We ran r2SCAN on KLi2As (Pmmn) and found that its magnetization M is 0.00 μB/atom.
We ran r2SCAN on As6 Ca5 La3 (R3, No. 146) and found that its magnetization M is 0.00 μB/atom.
When F24 Mn7 Ni4 Zn1 (P312, No. 149) is calculated with r2SCAN+U, the magnetization M is 0.75 μB/atom.
When Br2 Pd1 Rh1 Te2 (C2/m, No. 12) is calculated with r2SCAN+rVV10, the magnetization M is 0.00 μB/atom.
When Zr4Tc (I4/m) is calculated with PBE, the magnetization M is 0.00 μB/atom.
When Cs2LiFe2S4 (C2) is calculated with r2SCAN, the magnetization M is 0.00 μB/atom.
When Fe1 Li1 P1 (P4/nmm, No. 129) is calculated with r2SCAN+rVV10, the magnetization M is 0.00 μB/atom.
When Be1 F1 H1 (P21/c, No. 14) is calculated with r2SCAN+rVV10, the magnetization M is 0.00 μB/atom.